Simulation summary

When the point defect Arᵢ in rhombohedral LAO (R3̄c, #167) is calculated with DD-RSH-CAM, the closest argon–aluminum distance, charge state +2 is 2.25 Å and the closest argon–oxygen distance, charge state 0 is 2.32 Å.